Formula, Space group, System, Theory, Remark, Result
"Si(OSiH3)3-OH + 2 HF reaction (aqueous, Si-O cleavage, SiO2 cluster model)", -, "microsolvated by 3 additional H2O, c(preassociated etchant) = 1 mol/L, associative path", ωB97M-V/SMD//B3LYP-D4, this method missed its lab check; the change with temperature is unreliable, "Gibbs energy barrier at 80 °C (largest rise from the reactants or any minimum reached first) 77.5 kJ/mol; log10 of the Eyring rate per bond in s⁻¹ (80 °C, 1 mol/L of preassociated etchant) 1.4"
bare amorphous InGaZnO4, -, "C atom (bonded to 4 C) of intact adsorbed dicobalt hexacarbonyl tert-butylacetylene, coverage 0.86 per nm²", r2SCAN+rVV10, "one small patch, and a learned potential made the glass", shortest bond length C-C 1.50 Å; longest bond length C-C 1.54 Å; height above the adsorbate-free surface's top heavy atom 2.6 Å
the reaction NH3* → NH2* + H* on Co/Si-terminated CoSi2(110), -, -, RPBE//rev-vdW-DF2, not checked against measurements, reaction energy (each species adsorbed separately) -0.08 eV
bare α-Al2O3(1-102), -, "recoil ejection of Al from the surface, kick along the outward normal to the Al atom, which has 5 Al-O bonds to the surface and lies 0.41 Å below the highest atom, 1.22 nm² cell at 0 K", r2SCAN, -, mean length of its Al-O bonds to the surface (before the kick) 1.87 Å; Bader charge of the kicked Al (before the kick) 2.49 e; mean Bader charge of the O bonded to it (before the kick) -1.66 e
In1 P1, -, "phosphorus monovacancy (V_P), defect charge +3, conc. 1E20 cm-3, temp. 300 K, relaxation-time approx., w/o free-carrier scattering", r2SCAN + T-matrix and Boltzmann transport, this method missed its lab check on dopants that give free carriers; the defect's scattering is probably a little low; a lower structure may have been missed; this charge state may not be the stable one, phonon frequency (below which 50% of the heat is carried) 0.79 THz; phonon mean free path (below which 50% of the heat is carried) 480 nm
2H-MoSe2, P63/mmc, interstitial Al atom (Al_{i}), r2SCAN+rVV10 with HSE06 band edges + a hydrogenic model with r2SCAN's band mass, a lower state may be missing, transition level above valence band (+1/0) 1.34 eV; transition level below conduction band (+1/0) 0.05 eV
BN, F-43m, "interstitial Ni, neutral, 1e20 defects/cm³", HSE06 (partly with r2SCAN force constants) + T-matrix and Boltzmann transport, the same calculation in r2SCAN missed its lab check, mean phonon-defect scattering rate (3 THz) 120 ns⁻¹; mean phonon-defect scattering rate (4 THz) 140 ns⁻¹; mean phonon-defect scattering rate (6 THz) 220 ns⁻¹; mean phonon-defect scattering rate (8 THz) 70 ns⁻¹; mean phonon-defect scattering rate (12 THz) 170 ns⁻¹; mean phonon-defect scattering rate (16 THz) 190 ns⁻¹
vacuum-separated ZrO2 (111) slab containing 3 cation planes and constructed from the non-centrosymmetric orthorhombic structure (space group Pca2_1), -, "P ∥ c, 4 H2O(ads) per face and 1 H⁺ transferred (+ face → − face) per 46 Å² cell", LDA on r2SCAN+rVV10 geometries, not checked against measurements, "surface energy (mean of both faces, relative to the crystal and free H2O at 0 K) -0.72 J/m²; energy relative to the bulk monoclinic (P21/c) phase and free H2O at 0 K -300.7 meV per cation; energy of the crystal that it was cut from relative to the bulk monoclinic (P21/c) phase 40.1 meV per cation; energy change from the bare film (per cell, taking up H2O, negative if favorable) -12.435 eV"